Calculated properties

Q: What does r2SCAN give for an O atom (bonded to 1 In, 1 Ga and 2 Zn; 3.45 Å from the defect) at an O vacancy (charge +2; the missing O was bonded to 1 In, 1 Ga and 1 Zn; nearest metals In at 2.1 Å, Zn at 2.2 Å, Ga at 2.4 Å, Zn at 2.9 Å and Zn at 3.0 Å) in non-crystalline InGaZnO4 (remark: not checked against measurements; a learned potential made the glass; without the cell's charged background, about 0.2 eV higher per unit of positive charge; with the core hole its sign may differ)?
A: The initial-state O 1s binding energy relative to the average for oxygen in the defect-free film is 0.41 eV and the initial-state oxygen 1s core-electron binding energy minus that of the same atom without the defect is 0.15 eV.